Calculated properties

Li2MgSnS4 in I-4 was studied in rSCAN, where its hole effective mass (harmonic mean over directions) equals 0.836 m_0.
Within r2SCAN+rVV10, PbIn2O4 in R-3m is found to have a formation energy per atom of -1.54 eV per atom.
Within MACE-MPA-0 (machine-learned potential), FeNi3S4 in P-43m (+3% biaxial strain in the (001) plane) is found to have an energy relative to the unstrained structure of 10.17 meV per atom and a half-trace of the in-plane stress tensor (compression negative) of 3.013 GPa.
Within HSE06 hybrid DFT, CdGe2Br6 in C2/m is found to have an electron effective mass of 0.48 m_0.